First-principles data

When N on Se's site next to P on Se's site in 2H-WSe2 [P63/mmc] (2H polytype, at the measured lattice, charge 0, atom: W with 1 N at 1.98 Å, 1 P at 2.43 Å and 4 Se at 2.55 to 2.58 Å, 2.0 Å from the defect) is calculated with PBEsol ΔSCF on r2SCAN geometries (remark: such values missed their lab check, which had only other elements), the ΔBE(W 4f) vs. defect-free bulk is -0.02 eV.